Relaxed structures from a DFT study of these cases:
- a 2-atom Zn cluster on β-Si3N4(10-10) with 4.5 NH2 and 4.5 NH per nm²
- a single Zn adatom on β-Si3N4(10-10) with 4.5 NH2 and 4.5 NH per nm²
- a 3-atom Zn cluster on β-Si3N4(10-10) with 4.5 NH2 and 4.5 NH per nm²
- a 4-atom Zn cluster on β-Si3N4(10-10) with 4.5 NH2 and 4.5 NH per nm²
- a 5-atom Zn cluster on β-Si3N4(10-10) with 4.5 NH2 and 4.5 NH per nm²
- a 6-atom Zn cluster on β-Si3N4(10-10) with 4.5 NH2 and 4.5 NH per nm²

They can include metastable forms and reference structures, such as a clean host or a free molecule. Learned potentials proposed many of the starting structures, and made any amorphous part.

A slab (H30N54Si36Zn3), relaxed in r2SCAN+rVV10 with the first 48 atoms held:
123
Lattice="11.5584 0 0 -1.5723 11.451 0 0 0 27.6" pbc="T T F"
H 10.956 0.417 2
H 8.768 2.326 2
H 6.58 4.234 2
H 4.391 6.142 2
H 2.203 8.051 2
H 0.014 9.96 2
H 4.838 0.961 3.159
H 2.649 2.87 3.159
H 0.461 4.778 3.159
H 9.831 6.686 3.159
H 7.642 8.595 3.159
H 5.454 10.504 3.159
Si 10.872 0.317 3.477
Si 8.683 2.225 3.477
Si 6.495 4.134 3.477
Si 4.306 6.042 3.477
Si 2.118 7.951 3.477
Si -0.071 9.859 3.477
N 5.232 0.477 3.956
N 9.247 0.663 3.975
N 3.044 2.386 3.956
N 7.058 2.571 3.975
N 0.855 4.294 3.956
N 4.87 4.48 3.975
N 10.225 6.203 3.956
N 2.681 6.388 3.975
N 8.037 8.111 3.956
N 0.493 8.297 3.975
N 5.848 10.02 3.956
N 9.863 10.205 3.975
N 0.355 1.511 4.179
N 9.725 3.42 4.179
N 7.536 5.328 4.179
N 5.348 7.237 4.179
N 3.159 9.145 4.179
N 0.971 11.054 4.179
Si 1.998 1.186 4.629
Si -0.19 3.095 4.629
Si 9.18 5.004 4.629
Si 6.991 6.912 4.629
Si 4.803 8.82 4.629
Si 2.614 10.729 4.629
Si 6.138 1.516 4.997
Si 3.95 3.425 4.997
Si 1.761 5.333 4.997
Si -0.427 7.242 4.997
Si 8.943 9.15 4.997
Si 6.754 11.059 4.997
N 7.25 0.6 5.944
N 5.061 2.505 5.94
N 2.875 4.416 5.947
N 7.869 10.142 5.948
N 0.692 6.327 5.952
N 10.059 8.235 5.951
N 2.122 1.281 6.355
N -0.081 3.175 6.351
N 9.295 5.087 6.355
N 7.117 6.997 6.356
N 4.928 8.908 6.36
N 2.74 10.819 6.357
Si 3.243 0.366 7.305
Si 1.046 2.266 7.307
Si 10.413 4.164 7.307
Si 8.237 6.079 7.312
Si 6.058 7.993 7.305
Si 3.87 9.916 7.306
Si 7.383 0.741 7.67
Si 5.191 2.635 7.662
Si 2.997 4.54 7.672
Si 0.811 6.446 7.681
Si 10.177 8.364 7.68
Si 7.995 10.282 7.676
N 9.014 0.408 8.143
N 6.823 2.316 8.137
N 4.637 4.21 8.132
N 2.46 6.124 8.17
N 0.264 8.031 8.154
N 9.629 9.944 8.161
N 4.161 1.423 8.288
N 1.957 3.338 8.275
N -0.234 5.241 8.28
N 9.13 7.161 8.298
N 6.945 9.071 8.307
N 4.773 10.976 8.308
N 0.155 1.235 8.371
N 9.522 3.142 8.382
N 7.339 5.051 8.387
N 5.16 6.949 8.368
N 2.969 8.877 8.378
N 0.773 10.779 8.367
Si 5.702 5.37 8.826
Si 3.531 7.311 8.821
Si 1.331 9.211 8.817
Si 10.085 1.567 8.87
Si 7.894 3.469 8.86
Si -0.859 11.119 8.851
H 5.162 10.514 9.12
H 4.413 1.05 9.192
H -0.117 4.945 9.243
H 9.32 6.831 9.24
H 7.277 8.647 9.163
H 1.927 3.184 9.277
N 5.468 5.189 10.536
N 10.044 1.28 10.566
N 7.824 3.171 10.551
N 3.406 7.226 10.578
N 1.238 8.996 10.563
N -0.882 10.881 10.566
H 9.126 1.494 10.943
H 5.028 4.337 10.853
H 4.007 6.457 10.897
H 0.34 9.395 10.871
H 9.742 11.049 10.933
H 6.915 3.099 10.98
H 3.768 8.069 11.014
H 1.298 0.085 11.052
H 10.709 1.861 11.076
H 8.443 3.736 11.13
H 1.961 9.518 11.052
H 6.225 5.443 11.156
Zn 1.314 6.883 11.233
Zn 0.872 4.242 11.616
Zn 10.432 5.808 11.571

A slab (H30N54Si36Zn3), relaxed in r2SCAN+rVV10 with the first 48 atoms held:
123
Lattice="11.5584 0 0 -1.5723 11.451 0 0 0 27.6" pbc="T T F"
H 10.956 0.417 2
H 8.768 2.326 2
H 6.58 4.234 2
H 4.391 6.142 2
H 2.203 8.051 2
H 0.014 9.96 2
H 4.838 0.961 3.159
H 2.649 2.87 3.159
H 0.461 4.778 3.159
H 9.831 6.686 3.159
H 7.642 8.595 3.159
H 5.454 10.504 3.159
Si 10.872 0.317 3.477
Si 8.683 2.225 3.477
Si 6.495 4.134 3.477
Si 4.306 6.042 3.477
Si 2.118 7.951 3.477
Si -0.071 9.859 3.477
N 5.232 0.477 3.956
N 9.247 0.663 3.975
N 3.044 2.386 3.956
N 7.058 2.571 3.975
N 0.855 4.294 3.956
N 4.87 4.48 3.975
N 10.225 6.203 3.956
N 2.681 6.388 3.975
N 8.037 8.111 3.956
N 0.493 8.297 3.975
N 5.848 10.02 3.956
N 9.863 10.205 3.975
N 0.355 1.511 4.179
N 9.725 3.42 4.179
N 7.536 5.328 4.179
N 5.348 7.237 4.179
N 3.159 9.145 4.179
N 0.971 11.054 4.179
Si 1.998 1.186 4.629
Si -0.19 3.095 4.629
Si 9.18 5.004 4.629
Si 6.991 6.912 4.629
Si 4.803 8.82 4.629
Si 2.614 10.729 4.629
Si 6.138 1.516 4.997
Si 3.95 3.425 4.997
Si 1.761 5.333 4.997
Si -0.427 7.242 4.997
Si 8.943 9.15 4.997
Si 6.754 11.059 4.997
N 7.256 0.594 5.948
N 5.067 2.504 5.946
N 2.882 4.417 5.949
N 0.696 6.324 5.949
N 10.06 8.226 5.941
N 7.872 10.138 5.941
N 2.099 1.291 6.358
N -0.088 3.201 6.359
N 9.281 5.111 6.357
N 7.09 7.014 6.355
N 4.892 8.915 6.356
N 2.713 10.833 6.359
Si 3.232 0.386 7.314
Si 1.044 2.289 7.315
Si 10.412 4.199 7.311
Si 8.223 6.106 7.309
Si 6.04 8.019 7.302
Si 3.852 9.934 7.309
Si 7.401 0.745 7.673
Si 5.21 2.65 7.669
Si 3.018 4.561 7.674
Si 0.825 6.468 7.673
Si 10.185 8.369 7.66
Si 8.002 10.289 7.662
N 9.046 0.417 8.145
N 6.855 2.325 8.133
N 4.662 4.231 8.139
N 0.27 8.051 8.137
N 9.644 9.949 8.118
N 2.473 6.149 8.155
N 4.165 1.445 8.278
N 1.973 3.356 8.282
N -0.213 5.258 8.289
N 9.156 7.159 8.288
N 6.966 9.078 8.271
N 4.787 10.985 8.278
N 0.151 1.271 8.404
N 9.511 3.19 8.395
N 7.323 5.097 8.395
N 5.145 7.003 8.392
N 2.947 8.922 8.403
N 0.759 10.824 8.411
Si 3.515 7.349 8.838
Si 1.303 9.236 8.844
Si -0.895 11.134 8.843
Si 10.063 1.62 8.868
Si 7.868 3.524 8.862
Si 5.685 5.425 8.852
H -0.573 5.398 9.222
H 8.807 7.3 9.229
H 6.705 9.136 9.25
H 4.006 1.414 9.273
H 1.72 3.401 9.258
H 4.715 10.875 9.281
N -1.188 10.902 10.526
N 9.824 1.542 10.577
N 7.605 3.413 10.565
N 5.432 5.308 10.565
N 3.494 7.314 10.595
N 1.2 8.952 10.554
H 9.95 10.039 10.839
H 5.706 4.388 10.901
H 3.802 6.403 10.943
H 2.571 7.582 10.942
H 0.267 8.779 10.899
H 10.234 0.707 10.98
H 7.949 2.54 10.954
H 10.178 2.347 11.079
H 7.989 4.179 11.108
H 5.991 5.973 11.095
H 1.63 9.654 11.145
H -0.613 11.318 11.241
Zn 4.926 8.713 11.429
Zn 7.538 8.318 11.65
Zn 5.983 7.682 13.641

A slab (H30N54Si36Zn3), relaxed in r2SCAN+rVV10 with the first 48 atoms held:
123
Lattice="11.5584 0 0 -1.5723 11.451 0 0 0 27.6" pbc="T T F"
H 10.956 0.417 2
H 8.768 2.326 2
H 6.58 4.234 2
H 4.391 6.142 2
H 2.203 8.051 2
H 0.014 9.96 2
H 4.838 0.961 3.159
H 2.649 2.87 3.159
H 0.461 4.778 3.159
H 9.831 6.686 3.159
H 7.642 8.595 3.159
H 5.454 10.504 3.159
Si 10.872 0.317 3.477
Si 8.683 2.225 3.477
Si 6.495 4.134 3.477
Si 4.306 6.042 3.477
Si 2.118 7.951 3.477
Si -0.071 9.859 3.477
N 5.232 0.477 3.956
N 9.247 0.663 3.975
N 3.044 2.386 3.956
N 7.058 2.571 3.975
N 0.855 4.294 3.956
N 4.87 4.48 3.975
N 10.225 6.203 3.956
N 2.681 6.388 3.975
N 8.037 8.111 3.956
N 0.493 8.297 3.975
N 5.848 10.02 3.956
N 9.863 10.205 3.975
N 0.355 1.511 4.179
N 9.725 3.42 4.179
N 7.536 5.328 4.179
N 5.348 7.237 4.179
N 3.159 9.145 4.179
N 0.971 11.054 4.179
Si 1.998 1.186 4.629
Si -0.19 3.095 4.629
Si 9.18 5.004 4.629
Si 6.991 6.912 4.629
Si 4.803 8.82 4.629
Si 2.614 10.729 4.629
Si 6.138 1.516 4.997
Si 3.95 3.425 4.997
Si 1.761 5.333 4.997
Si -0.427 7.242 4.997
Si 8.943 9.15 4.997
Si 6.754 11.059 4.997
N 7.255 0.595 5.947
N 5.066 2.505 5.946
N 2.881 4.418 5.949
N 0.696 6.324 5.948
N 10.061 8.227 5.942
N 7.872 10.139 5.942
N 2.102 1.289 6.358
N -0.086 3.199 6.359
N 9.282 5.11 6.356
N 7.092 7.013 6.354
N 4.894 8.915 6.356
N 2.715 10.83 6.359
Si 3.236 0.386 7.314
Si 1.047 2.292 7.314
Si 10.414 4.2 7.311
Si 8.226 6.107 7.31
Si 6.043 8.02 7.301
Si 3.856 9.935 7.31
Si 7.403 0.747 7.671
Si 5.212 2.652 7.668
Si 3.021 4.564 7.673
Si 0.828 6.469 7.671
Si 10.188 8.371 7.661
Si 8.007 10.29 7.664
N 9.048 0.42 8.143
N 6.857 2.328 8.131
N 4.665 4.235 8.136
N 0.274 8.051 8.135
N 9.649 9.952 8.124
N 2.476 6.153 8.155
N 4.166 1.448 8.277
N 1.975 3.361 8.276
N -0.212 5.262 8.282
N 9.156 7.164 8.285
N 6.967 9.082 8.267
N 4.787 10.99 8.281
N 0.156 1.276 8.409
N 9.514 3.193 8.399
N 7.327 5.1 8.399
N 5.149 7.005 8.394
N 2.95 8.925 8.406
N 0.766 10.825 8.415
Si 3.519 7.352 8.839
Si 1.305 9.237 8.843
Si -0.89 11.141 8.847
Si 10.065 1.623 8.87
Si 7.869 3.526 8.864
Si 5.687 5.427 8.853
H -0.506 5.338 9.244
H 8.842 7.271 9.242
H 4.152 1.288 9.273
H 1.824 3.313 9.273
H 6.76 9.088 9.261
H 4.806 10.808 9.277
N -1.19 10.937 10.534
N 9.813 1.54 10.577
N 7.6 3.408 10.565
N 5.427 5.31 10.565
N 3.497 7.328 10.597
N 1.178 8.948 10.552
H 7.942 2.531 10.946
H 5.692 4.39 10.905
H 2.582 7.628 10.942
H 0.262 8.666 10.87
H 10.035 10.042 10.862
H 10.217 0.701 10.978
H 3.783 6.416 10.956
H 10.172 2.338 11.086
H 7.988 4.167 11.113
H 5.987 5.974 11.096
H 1.516 9.684 11.161
H -0.606 11.381 11.227
Zn 4.958 8.706 11.407
Zn 7.567 8.289 11.661
Zn 5.987 7.721 13.648

A slab (H30N54Si36Zn3), relaxed in PBEsol with the first 48 atoms held:
123
Lattice="11.5584 0 0 -1.5723 11.451 0 0 0 27.6" pbc="T T F"
H 10.956 0.417 2
H 8.768 2.326 2
H 6.58 4.234 2
H 4.391 6.142 2
H 2.203 8.051 2
H 0.014 9.96 2
H 4.838 0.961 3.159
H 2.649 2.87 3.159
H 0.461 4.778 3.159
H 9.831 6.686 3.159
H 7.642 8.595 3.159
H 5.454 10.504 3.159
Si 10.872 0.317 3.477
Si 8.683 2.225 3.477
Si 6.495 4.134 3.477
Si 4.306 6.042 3.477
Si 2.118 7.951 3.477
Si -0.071 9.859 3.477
N 5.232 0.477 3.956
N 9.247 0.663 3.975
N 3.044 2.386 3.956
N 7.058 2.571 3.975
N 0.855 4.294 3.956
N 4.87 4.48 3.975
N 10.225 6.203 3.956
N 2.681 6.388 3.975
N 8.037 8.111 3.956
N 0.493 8.297 3.975
N 5.848 10.02 3.956
N 9.863 10.205 3.975
N 0.355 1.511 4.179
N 9.725 3.42 4.179
N 7.536 5.328 4.179
N 5.348 7.237 4.179
N 3.159 9.145 4.179
N 0.971 11.054 4.179
Si 1.998 1.186 4.629
Si -0.19 3.095 4.629
Si 9.18 5.004 4.629
Si 6.991 6.912 4.629
Si 4.803 8.82 4.629
Si 2.614 10.729 4.629
Si 6.138 1.516 4.997
Si 3.95 3.425 4.997
Si 1.761 5.333 4.997
Si -0.427 7.242 4.997
Si 8.943 9.15 4.997
Si 6.754 11.059 4.997
N 5.069 2.515 5.946
N 7.255 0.606 5.951
N 2.879 4.418 5.954
N 0.694 6.328 5.958
N 10.06 8.236 5.957
N 7.872 10.146 5.955
N 2.138 1.29 6.361
N -0.074 3.176 6.353
N 9.304 5.09 6.359
N 7.124 7 6.362
N 4.934 8.91 6.367
N 2.746 10.817 6.364
Si 3.256 0.374 7.32
Si 1.057 2.272 7.315
Si 10.424 4.167 7.316
Si 8.249 6.083 7.323
Si 6.066 7.998 7.317
Si 3.878 9.919 7.319
Si 7.389 0.743 7.683
Si 5.196 2.636 7.676
Si 3.005 4.545 7.684
Si 0.817 6.448 7.693
Si 10.183 8.368 7.691
Si 8.002 10.287 7.688
N 9.021 0.412 8.161
N 6.829 2.317 8.161
N 4.646 4.215 8.152
N 2.468 6.129 8.183
N 0.271 8.035 8.164
N 9.637 9.949 8.176
N 4.192 1.405 8.327
N 1.97 3.337 8.294
N -0.232 5.245 8.304
N 9.128 7.169 8.326
N 6.946 9.079 8.34
N 4.784 10.972 8.348
N 0.167 1.239 8.383
N 9.536 3.144 8.398
N 7.354 5.052 8.404
N 5.171 6.954 8.389
N 2.979 8.881 8.405
N 0.783 10.779 8.38
Si 5.716 5.374 8.85
Si 1.338 9.211 8.845
Si 10.099 1.569 8.894
Si 7.908 3.47 8.886
Si 3.539 7.312 8.853
Si -0.846 11.123 8.875
H 5.301 10.418 9.041
H 4.666 0.875 9.065
H 7.373 8.583 9.127
H 9.384 6.786 9.247
H 1.889 3.216 9.31
H -0.084 4.928 9.271
N 10.074 1.286 10.599
N 7.864 3.164 10.584
N 5.499 5.216 10.574
N 3.41 7.194 10.611
N 1.222 8.989 10.593
N -0.872 10.886 10.598
H 5.113 4.327 10.893
H 4.046 6.419 10.907
H 0.311 9.417 10.884
H 9.741 11.114 10.949
H 9.143 1.532 10.963
H 6.957 3.054 11.031
H 1.331 0.094 11.069
H 10.741 1.909 11.084
H 3.762 8.045 11.062
H 1.954 9.506 11.092
H 8.483 3.759 11.154
H 6.291 5.481 11.165
Zn 1.301 6.85 11.225
Zn 0.761 4.22 11.558
Zn 10.364 5.843 11.555

A slab (H30N54Si36Zn3), relaxed in rev-vdW-DF2 with the first 48 atoms held:
123
Lattice="11.5584 0 0 -1.5723 11.451 0 0 0 27.6" pbc="T T F"
H 10.956 0.417 2
H 8.768 2.326 2
H 6.58 4.234 2
H 4.391 6.142 2
H 2.203 8.051 2
H 0.014 9.96 2
H 4.838 0.961 3.159
H 2.649 2.87 3.159
H 0.461 4.778 3.159
H 9.831 6.686 3.159
H 7.642 8.595 3.159
H 5.454 10.504 3.159
Si 10.872 0.317 3.477
Si 8.683 2.225 3.477
Si 6.495 4.134 3.477
Si 4.306 6.042 3.477
Si 2.118 7.951 3.477
Si -0.071 9.859 3.477
N 5.232 0.477 3.956
N 9.247 0.663 3.975
N 3.044 2.386 3.956
N 7.058 2.571 3.975
N 0.855 4.294 3.956
N 4.87 4.48 3.975
N 10.225 6.203 3.956
N 2.681 6.388 3.975
N 8.037 8.111 3.956
N 0.493 8.297 3.975
N 5.848 10.02 3.956
N 9.863 10.205 3.975
N 0.355 1.511 4.179
N 9.725 3.42 4.179
N 7.536 5.328 4.179
N 5.348 7.237 4.179
N 3.159 9.145 4.179
N 0.971 11.054 4.179
Si 1.998 1.186 4.629
Si -0.19 3.095 4.629
Si 9.18 5.004 4.629
Si 6.991 6.912 4.629
Si 4.803 8.82 4.629
Si 2.614 10.729 4.629
Si 6.138 1.516 4.997
Si 3.95 3.425 4.997
Si 1.761 5.333 4.997
Si -0.427 7.242 4.997
Si 8.943 9.15 4.997
Si 6.754 11.059 4.997
N 7.251 0.601 5.954
N 5.062 2.506 5.951
N 2.877 4.418 5.958
N 0.695 6.329 5.963
N 10.06 8.236 5.961
N 7.869 10.143 5.958
N 2.124 1.283 6.365
N -0.08 3.177 6.362
N 9.296 5.087 6.365
N 7.119 6.998 6.365
N 4.928 8.908 6.37
N 2.74 10.819 6.368
Si 3.251 0.375 7.327
Si 1.056 2.277 7.327
Si 10.425 4.176 7.329
Si 8.248 6.09 7.332
Si 6.067 8.002 7.325
Si 3.878 9.924 7.328
Si 7.396 0.753 7.686
Si 5.204 2.648 7.678
Si 3.012 4.559 7.691
Si 0.828 6.465 7.7
Si 10.194 8.38 7.697
Si 8.009 10.297 7.693
N 9.033 0.429 8.158
N 6.842 2.335 8.152
N 4.656 4.229 8.151
N 2.48 6.145 8.196
N 0.283 8.054 8.175
N 9.648 9.964 8.179
N 4.173 1.435 8.316
N 1.97 3.352 8.302
N -0.222 5.258 8.307
N 9.142 7.176 8.324
N 6.955 9.086 8.333
N 4.783 10.99 8.336
N 0.174 1.258 8.424
N 9.544 3.166 8.441
N 7.362 5.073 8.44
N 5.181 6.968 8.417
N 2.988 8.899 8.434
N 0.792 10.8 8.42
Si 10.099 1.581 8.918
Si 7.906 3.482 8.906
Si 5.717 5.385 8.873
Si 3.548 7.329 8.883
Si 1.347 9.226 8.877
Si -0.845 11.134 8.901
H 4.434 1.05 9.223
H 7.276 8.662 9.204
H 5.167 10.526 9.16
H 1.931 3.198 9.313
H -0.145 5.005 9.294
H 9.323 6.85 9.278
N 10.031 1.268 10.621
N 7.808 3.151 10.602
N 5.469 5.184 10.59
N 3.432 7.23 10.644
N 1.233 8.997 10.623
N -0.896 10.875 10.624
H 5.022 4.321 10.893
H 0.324 9.394 10.931
H 9.098 1.487 10.984
H 6.88 3.049 11.005
H 4.062 6.472 10.963
H 9.713 11.051 10.977
H 1.287 0.074 11.131
H 3.756 8.094 11.091
H 1.959 9.507 11.137
H 10.696 1.849 11.152
H 8.395 3.734 11.212
H 6.233 5.428 11.221
Zn 1.293 6.809 11.369
Zn 0.832 4.067 11.726
Zn 10.292 5.759 11.742

A slab (H30N54Si36Zn3), relaxed in PBEsol with the first 48 atoms held:
123
Lattice="11.5584 0 0 -1.5723 11.451 0 0 0 27.6" pbc="T T F"
H 10.956 0.417 2
H 8.768 2.326 2
H 6.58 4.234 2
H 4.391 6.142 2
H 2.203 8.051 2
H 0.014 9.96 2
H 4.838 0.961 3.159
H 2.649 2.87 3.159
H 0.461 4.778 3.159
H 9.831 6.686 3.159
H 7.642 8.595 3.159
H 5.454 10.504 3.159
Si 10.872 0.317 3.477
Si 8.683 2.225 3.477
Si 6.495 4.134 3.477
Si 4.306 6.042 3.477
Si 2.118 7.951 3.477
Si -0.071 9.859 3.477
N 5.232 0.477 3.956
N 9.247 0.663 3.975
N 3.044 2.386 3.956
N 7.058 2.571 3.975
N 0.855 4.294 3.956
N 4.87 4.48 3.975
N 10.225 6.203 3.956
N 2.681 6.388 3.975
N 8.037 8.111 3.956
N 0.493 8.297 3.975
N 5.848 10.02 3.956
N 9.863 10.205 3.975
N 0.355 1.511 4.179
N 9.725 3.42 4.179
N 7.536 5.328 4.179
N 5.348 7.237 4.179
N 3.159 9.145 4.179
N 0.971 11.054 4.179
Si 1.998 1.186 4.629
Si -0.19 3.095 4.629
Si 9.18 5.004 4.629
Si 6.991 6.912 4.629
Si 4.803 8.82 4.629
Si 2.614 10.729 4.629
Si 6.138 1.516 4.997
Si 3.95 3.425 4.997
Si 1.761 5.333 4.997
Si -0.427 7.242 4.997
Si 8.943 9.15 4.997
Si 6.754 11.059 4.997
N 10.062 8.23 5.949
N 7.257 0.599 5.957
N 5.069 2.511 5.953
N 2.883 4.424 5.955
N 0.696 6.331 5.955
N 7.872 10.142 5.95
N 2.123 1.281 6.367
N -0.064 3.193 6.364
N 9.305 5.11 6.361
N 7.104 7.004 6.358
N 4.907 8.908 6.363
N 2.729 10.822 6.367
Si 3.256 0.386 7.331
Si 1.071 2.292 7.328
Si 10.44 4.205 7.322
Si 8.247 6.11 7.321
Si 6.063 8.02 7.313
Si 3.874 9.933 7.325
Si 7.414 0.751 7.687
Si 5.222 2.658 7.681
Si 3.031 4.571 7.684
Si 0.843 6.479 7.682
Si 10.201 8.378 7.673
Si 8.018 10.296 7.676
N 0.29 8.065 8.148
N 9.662 9.962 8.135
N 9.061 0.427 8.165
N 6.868 2.334 8.151
N 4.677 4.243 8.152
N 2.492 6.165 8.164
N 4.173 1.455 8.32
N 1.992 3.361 8.312
N -0.189 5.267 8.296
N 9.165 7.175 8.297
N 6.968 9.095 8.289
N 4.783 11.003 8.318
N 0.184 1.271 8.43
N 9.543 3.196 8.419
N 7.353 5.101 8.422
N 5.176 7.009 8.424
N 2.978 8.929 8.443
N 0.793 10.828 8.453
Si 10.093 1.624 8.895
Si 7.895 3.526 8.888
Si 5.71 5.427 8.884
Si 3.542 7.35 8.872
Si 1.328 9.234 8.88
Si -0.868 11.134 8.878
H 4.467 1.049 9.208
H 2.238 2.99 9.228
H -0.126 5.026 9.282
H 8.992 7.147 9.304
H 6.913 8.952 9.305
H 4.975 10.665 9.265
N 9.866 1.541 10.615
N 7.639 3.392 10.601
N 5.469 5.295 10.604
N 3.522 7.297 10.634
N 1.213 8.915 10.595
N -1.18 10.891 10.567
H 5.841 4.386 10.928
H 0.268 8.704 10.918
H 9.948 10.008 10.851
H 10.332 0.698 10.983
H 8.029 2.505 10.954
H 3.805 6.359 10.971
H 2.589 7.608 10.969
H 10.275 2.349 11.094
H 8.076 4.151 11.132
H 5.991 6.014 11.125
H 1.611 9.628 11.21
H -0.551 11.247 11.285
Zn 5.089 8.57 11.446
Zn 7.752 8.293 11.645
Zn 6.285 7.715 13.697

A slab (H30N54Si36Zn3), relaxed in rev-vdW-DF2 with the first 48 atoms held:
123
Lattice="11.5584 0 0 -1.5723 11.451 0 0 0 27.6" pbc="T T F"
H 10.956 0.417 2
H 8.768 2.326 2
H 6.58 4.234 2
H 4.391 6.142 2
H 2.203 8.051 2
H 0.014 9.96 2
H 4.838 0.961 3.159
H 2.649 2.87 3.159
H 0.461 4.778 3.159
H 9.831 6.686 3.159
H 7.642 8.595 3.159
H 5.454 10.504 3.159
Si 10.872 0.317 3.477
Si 8.683 2.225 3.477
Si 6.495 4.134 3.477
Si 4.306 6.042 3.477
Si 2.118 7.951 3.477
Si -0.071 9.859 3.477
N 5.232 0.477 3.956
N 9.247 0.663 3.975
N 3.044 2.386 3.956
N 7.058 2.571 3.975
N 0.855 4.294 3.956
N 4.87 4.48 3.975
N 10.225 6.203 3.956
N 2.681 6.388 3.975
N 8.037 8.111 3.956
N 0.493 8.297 3.975
N 5.848 10.02 3.956
N 9.863 10.205 3.975
N 0.355 1.511 4.179
N 9.725 3.42 4.179
N 7.536 5.328 4.179
N 5.348 7.237 4.179
N 3.159 9.145 4.179
N 0.971 11.054 4.179
Si 1.998 1.186 4.629
Si -0.19 3.095 4.629
Si 9.18 5.004 4.629
Si 6.991 6.912 4.629
Si 4.803 8.82 4.629
Si 2.614 10.729 4.629
Si 6.138 1.516 4.997
Si 3.95 3.425 4.997
Si 1.761 5.333 4.997
Si -0.427 7.242 4.997
Si 8.943 9.15 4.997
Si 6.754 11.059 4.997
N 7.257 0.597 5.959
N 5.067 2.506 5.956
N 2.882 4.419 5.959
N 0.697 6.327 5.959
N 10.062 8.229 5.952
N 7.873 10.141 5.953
N 2.107 1.291 6.368
N -0.081 3.202 6.369
N 9.285 5.111 6.366
N 7.093 7.014 6.365
N 4.894 8.913 6.367
N 2.716 10.828 6.369
Si 3.248 0.397 7.334
Si 1.061 2.304 7.335
Si 10.428 4.213 7.331
Si 8.236 6.117 7.33
Si 6.05 8.027 7.326
Si 3.863 9.941 7.332
Si 7.416 0.762 7.691
Si 5.226 2.669 7.685
Si 3.035 4.585 7.691
Si 0.846 6.489 7.69
Si 10.204 8.389 7.677
Si 8.019 10.307 7.681
N 6.875 2.349 8.15
N 9.666 9.975 8.138
N 9.066 0.441 8.169
N 4.685 4.258 8.151
N 2.498 6.179 8.169
N 0.292 8.076 8.159
N 4.182 1.46 8.305
N 1.99 3.375 8.304
N -0.198 5.279 8.308
N 9.17 7.177 8.31
N 6.98 9.094 8.299
N 4.799 11.001 8.307
N 9.537 3.215 8.448
N 0.179 1.296 8.457
N 7.349 5.121 8.45
N 5.171 7.028 8.455
N 2.972 8.947 8.465
N 0.786 10.849 8.467
Si 10.084 1.64 8.917
Si 7.886 3.54 8.91
Si 5.702 5.442 8.905
Si 3.534 7.367 8.911
Si 1.323 9.255 8.899
Si -0.874 11.154 8.891
H 4.173 1.294 9.309
H 1.849 3.312 9.31
H -0.495 5.356 9.279
H 8.857 7.274 9.278
H 6.734 9.13 9.291
H 4.781 10.837 9.315
N 9.833 1.543 10.637
N 7.606 3.389 10.621
N 5.438 5.289 10.622
N 1.191 8.954 10.615
N -1.199 10.913 10.582
N 3.504 7.316 10.666
H 5.74 4.362 10.945
H 9.988 10.01 10.875
H 10.253 0.69 11.021
H 7.972 2.501 10.982
H 3.825 6.404 11.021
H 2.578 7.588 11.025
H 0.252 8.747 10.95
H 10.223 2.34 11.146
H 8.008 4.144 11.183
H 5.973 5.97 11.173
H 1.61 9.656 11.229
H -0.603 11.314 11.304
Zn 5.004 8.899 11.54
Zn 7.728 8.255 11.759
Zn 5.966 7.563 13.785
